We ran SOGGA on Li2InGaSe4 (I-42m) (remark: doubtful) and found that its average high-frequency dielectric constant is 7.825 and its long-wavelength refractive index n∞ averaged over polarisation directions is 2.797.

When CuBSSe (Cc) (-0.8% biaxial strain in the (100) plane) is calculated with HSE06 hybrid DFT, the onset of the high-absorption region (α ≥ 10/μm) is 3.825 eV, the 589 nm reflectivity is 22.01 %, the index of refraction n for 589 nm light is 2.768, the absorption index k at 589 nm is 0.000, the index of refraction n for 193 nm light is 2.344 and the absorption index k at 193 nm is 1.822.